{"formula": "rhombohedral InAl4P4As", "sg": "R3m", "xc": "r2SCAN", "ΔEf [eV atom⁻¹]": -0.63}
{"formula": "W6PtNi", "sg": "P4/mmm", "xc": "rSCAN", "remark": "doubtful: it includes the strain energy of another functional's geometry", "ΔEf [eV atom⁻¹]": 0.13}